Simulation summary

hexagonal YAuAs (P63/mmc); DFT-r2SCAN; net moment: 0.0 μB per atom
tetragonal NaTl2Sn (I4/mmm); DFT-r2SCAN; computed band gap: 0.0 eV
Ca3PbSe4 (I4/mmm); evGW0; computed band gap: 2.5 eV
triclinic Li2Ca2(CO3)3 (P1); DFT-r2SCAN; highest vibration at Γ, without the longitudinal shift: 1483 cm⁻¹; frequency of the strongest infrared line: 1400 cm⁻¹; share of the strongest infrared line in the strength of all: 25 %; strength of the strongest infrared line: 2758 km/mol per formula unit; strength per volume of all the infrared lines: 61.75 km/mol per Å³
orthorhombic TaPtTe5 (Cmcm); r2SCAN+rVV10, from the Fermi surface; mean plasma frequency: 3.06 eV
tetragonal MnFeF4 (P-4m2); r2SCAN+U; energy of formation: -2.7 eV per atom
rhombohedral Li2PdAg2 (R-3m); DFT-r2SCAN; resistivity at 300 K of a square wire 8 nm wide in r2SCAN: 7.1 μΩ cm
Sn(NH2)2 (Cmc21); r2SCAN+rVV10; computed band gap: 0.6 eV